Computed values

C5H10N2NiO8 (P-1); DD-RSH-CAM; largest spin moment on one atom 1.840 μB
Cs3H2F (P-3m1); GGA-PBEsol; hole mass (harmonic mean over directions) 1.384 m_e; median energy of the optical transitions 8.493 eV; energy relative to the Cmcm structure -0.62 meV/atom; shear modulus (Hill average) 8.67 GPa; Young's modulus (Hill average) 21.60 GPa